Simulation summary

compound & case & theory & remark & N 1s XPS peak shift towards higher binding energy from the mean peak position inside defect-free GaN [eV] \\
\hline
Al0.25Ga0.75N grown pseudomorphically on GaN(0001) & N atom (bonded to 4 Ga at 1.86 to 2.01 Å; 3.2 Å from the defect's centre; 3.5 Å into the GaN from the interface at the N face (000-1) of GaN) at an N vacancy (charge +3; 3.6 Å into the GaN from the interface at the N face (000-1) of GaN) in a stack & r²SCAN ΔSCF on HSE06 geometries & atoms' shifts narrowly missed their lab check; one small model of the interface; the alloy is an ordered stand-in & 1.22 \\